First-principles data

HSE06 gives model 2 of an O vacancy with added 2 H near the a-HfO2/a-SiO2 interface (0.3 Å into the amorphous HfO2 from interface 1) (remark: one site in one model; not checked against measurements) an E_bind (>0 if bound) with respect to 2 separate H_i at 3.9 Å inside a-SiO2, EF at the a-HfO2 conduction-band minimum of -1.20 eV.

optB88-vdW//rev-vdW-DF2 predicts that the reaction CCHCHCHCC* → CCCHCHCC* + H* on Si/Ti-terminated C54-TiSi2(131) (axes a < b < c) (remark: not checked against measurements) has an energy change of the surface reaction, each species adsorbed on its own of 0.43 eV.

PBEsol gives the band of the Si-O stretch of OH bonded to Si (mixed with the bend of OH bonded to Si; motion of the slab's own bonds; 6 modes per cell) at the reacting site after the step Hf-O-H* + TiCl4 → Hf-O-TiCl3* + HCl (earlier: HfCl4 binds at O-H and loses Cl as HCl, then H2O replaces the grafted group's Cl with OH, releasing HCl (three times)) on α-cristobalite SiO2(101) with 4.9 single silanols per nm² (1.6 nm² cell) (remark: the product may have lower forms) a mean length of the bonds involved in the stretch of 1.625 Å.

r2SCAN ΔSCF on HSE06 geometries predicts that an O atom (bonded to 3 Hf at 1.97 to 2.26 Å; 5.7 Å into the amorphous HfO2 from the interface) in a stack of amorphous InGaZnO4 with an amorphous HfO2 overlayer (remark: atoms' shifts narrowly missed their lab check; one small model of the interface) has an O 1s binding energy shift relative to the average inside the amorphous HfO2 of -0.34 eV.

r2SCAN on r2SCAN+rVV10 geometries gives one Ne atom in amorphous GeS2 network (at one cell's bottleneck, in a ring of 9 Ge and 9 S atoms, centred 2.63 Å from the nearest atom of the undisturbed glass, closest contact Ne to S 2.94 Å) (remark: not checked against measurements; a learned potential made the glass) an activation energy for permeation, from the gas phase to the top of the easiest path through the glass of 0.18 eV and an Ea for diffusion (highest transition state on the easiest route through the glass vs. the most stable site) of 0.22 eV.

HSE06 on r2SCAN geometries predicts that an O atom (bonded to 2 In and 1 Zn; 3.17 Å from the defect) at an O vacancy holding one H (charge +1; as H on metal; the missing O was bonded to 1 Ga and 2 Zn; nearest metals Ga at 1.9 Å, Zn at 1.9 Å, Zn at 2.5 Å, Ga at 3.3 Å and Zn at 3.4 Å) in amorphous 1:1:2 indium-gallium-zinc oxide (remark: such values missed their lab check; a learned potential made the glass) has a C_Q (e²qQ/h) of ¹⁷O of 5.64 MHz.

r2SCAN predicts that an O atom (bonded to 2 In and 2 Zn; to 3 In and 1 Zn without the defect; 2.24 Å from the defect) at interstitial H (charge -1; as H on metal; nearest metals Zn at 1.7 Å, In at 1.8 Å, In at 2.8 Å, In at 2.8 Å and Ga at 3.4 Å) in amorphous 3:1:2 indium-gallium-zinc oxide (remark: such values missed their lab check; a learned potential made the glass; usually not the lowest form at this charge; the sign means little, as η is near 1) has a C_Q (e²qQ/h) of ¹⁷O of -1.94 MHz and a ηQ of 0.93.

LAK on r2SCAN geometries gives a Ga atom (bonded to 5 O; to 6 O without the defect; 2.11 Å from the defect) at an O vacancy holding one H (charge +1; as H on metal; the missing O was bonded to 3 In and 1 Ga; nearest metals In at 2.0 Å, In at 2.1 Å, Ga at 2.1 Å, In at 2.7 Å and Ga at 3.7 Å) in a-InGaO (In:Ga = 3:1) (remark: such values missed their lab check; a learned potential made the glass) a NQCC C_Q for Ga-71 of 14.1 MHz.

CCSD(T)//ωB97X-D3(BJ) predicts that electron-impact ionization of gaseous BCl3(thf) releasing the atomic ion Cl⁺ and leaving neutral BCl2(thf), with 2 outgoing electrons (thf: tetrahydrofuran) (remark: not checked against measurements) has a 0 K thermochemical limit for the reaction of 17.90 eV.

HSE06 on r2SCAN geometries predicts that a Ga atom (with a share of the trapped electrons; neighbours O at 1.86, 1.97 and 2.11 Å; nearest metal Zn at 2.59 Å; 1.55 Å from the defect) at an O vacancy (charge 0; the missing O was bonded to 2 Ga and 1 Zn; nearest metals Ga at 1.6 Å, Zn at 1.7 Å, Ga at 2.8 Å, Zn at 3.0 Å and Ga at 3.2 Å) in a-GaZnO (Ga:Zn = 1:1) (remark: such values missed their lab check; a learned potential made the glass) has a NQCC C_Q for Ga-71 of -31.7 MHz and a ηQ of 0.65.

HSE06 predicts that the Cl_O–Mg_Zr complex in monoclinic ZrO2 (charge -2, spin 1/2, on the O site with 3 Zr at a mean 2.09 Å, about C1 symmetry, nucleus: Zr with 7 O at 2.03 to 2.28 Å, 3.98 Å from the atom with the most spin) has a N↑ − N↓ in the atom's Voronoi cell of 0.023 electrons, a Ns↑ − Ns↓ in the atom's PAW sphere of 0.002 electrons and a d contribution to the site's PAW-sphere spin magnetisation of 0.018 electrons.

r2SCAN-D4//ωB97X-D3(BJ) gives the gas-phase dissociative ionization e⁻ + Pt(CO)3(PMe3) → Pt(CO)3⁺ + PMe3 + 2 e⁻ (remark: not checked against measurements) a 0 K thermochemical limit for the reaction of 10.08 eV.